According to r²SCAN, Co4Mn3Fe (Im-3m) has a compression modulus of 207 GPa. At the LDA level, Fe2Mn (Cmcm) shows a compression modulus of 342 GPa. According to MACE-MPA-0 (machine-learned potential), V7Co (Pm-3) has a compression modulus of 156 GPa. At the PET-MAD-S 1.6 (machine-learned potential) level, GaAlB2P4 (P3m1) shows a compression modulus of 110 GPa. According to LDA, PtAuPb2 (P-3m1) has a compression modulus of 97 GPa. At the PET-MAD-S 1.6+D3(BJ) (machine-learned potential) level, CsLaZnF6 (P312) shows a compression modulus of 29 GPa. At the EAM (force field) level, Co2Ag2Ni (I4mm) shows a compression modulus of 124 GPa. According to MACE-MPA-0 (machine-learned potential), Sc3AsS3 (Cm) has a compression modulus of 26 GPa.